crystal; symmetry; system; functional; remark; result
ScTaP2; R-3m; -; HSE06; doubtful: it includes the strain energy of another functional's geometry; formation energy per atom -1.18 eV/atom
PbSr4Te5; I4/m; -; HSE06; -; theoretical VBM–CBM gap 2.38 eV
LuNaTe2; R-3m; -; PET-OMAD-S+D3(BJ) (machine-learned potential); -; softest optical mode frequency at q = 0 (negative if unstable) 91.14 cm^-1
In3CuBa; Pm-3m; -; HSE06; without LO-TO splitting; ω_max(Γ) 198 cm^-1
Ca2NiPdIn4; Amm2; -; PBEsol; -; softest optical mode frequency at q = 0 (negative if unstable) 73.24 cm^-1
AlNaAsH; P6_3mc; -; PBE0; -; mean atomic volume 18.7 A^3/atom
Be4CdTe5; I-4m2; -; r2SCAN; -; formation energy per atom -0.45 eV/atom
GeSn2S3Se3; R3; -; r2SCAN+D3(BJ); -; formation energy per atom -0.41 eV/atom
AlRh2Mo; P4/mmm; -; LDA; -; formation energy per atom -0.64 eV/atom
Lu4Si3GeO14; Pm; -; PBEsol; -; static dielectric constant ε0 10.3
Y2Cl2IBr3; P1; -; HSE06+D3; -; mean atomic volume 37.3 A^3/atom
S; Cmcm; at 4 GPa; HSE06+D3; -; "maximum first-shell bond length around sulfur 1.854 Å; volume change -20.64 %"
Ga4NP2Sb; Pmm2; -; r2SCAN; -; DOS within ~0.2 eV of EF 0.103 states/eV per atom
TaCsN2; Fd-3m; at the lattice parameters of CsVN2; HSE06; -; theoretical VBM–CBM gap 3.88 eV
C40 TaSi2; P6_422; -; PBEsol; -; DOS within ~0.2 eV of EF 0.366 states/eV per atom
Be4Se3O; P-43m; -; r2SCAN+rVV10; -; mean atomic volume 14.0 A^3/atom
Na2GeMoN4; I-4; uniaxially strained by -1.6% along [001]; optB88-vdW; -; theoretical VBM–CBM gap 1.65 eV
AgCd5; P-6m2; at the lattice parameters of Au5Ag; HSE06; doubtful; DOS within ~0.2 eV of EF 0.214 states/eV per atom
Sr6Si2N; Fm-3m; -; PBEsol; -; mean atomic volume 29.4 A^3/atom
GaFrS2; C2/c; -; PBEsol; -; "softest optical mode frequency at q = 0 (negative if unstable) 26.75 cm^-1; mean electronic dielectric constant ε∞ 4.054; mean long-wavelength refractive index 2.014"
InGaBAlSb4; Pm; -; LAK; doubtful: it includes the strain energy of another functional's geometry; formation energy per atom 0.05 eV/atom
CaMg3C4N8; R-3m; -; r2SCAN; -; "lattice thermal conductivity (κxx + κyy + κzz)/3 at room temperature 10.11 W/m·K; in-plane (⊥ c) lattice thermal conductivity at room temperature 9.998 W/m·K; lattice thermal conductivity in the c direction at room temperature 10.34 W/m·K; average κL at room temperature (isotopically pure) 10.23 W/m·K"
SnZrS2Te2; P3m1; uniaxially strained by +1.5% along [11-20]; rVV10; -; softest optical mode frequency at q = 0 (negative if unstable) 21.13 cm^-1
LaCl2I; R-3m; -; rVV10; -; formation energy per atom -2.33 eV/atom